Calculated properties

- monoclinic H2 Na1 O8 P2 V1 [C2/c]: r2SCAN+U volume 11.3 Å³/atom